## PtRu$_{2}$NiGe$_{4}$ (No. 6)
DFT (r2SCAN) results
Ru-site bond length averaged over the 10 nearest neighbours: 2.694 angstrom